Crystal; Method; Remark; Thermochemical threshold at 0 K [eV]
electron-induced heterolytic cleavage of gas-phase ReO into the Re cation and the O anion; PBE0-D3(BJ)//ωB97X-D3(BJ); "not checked against measurements; a ground state's spin is unsure; lacks the spin-orbit correction"; 11.07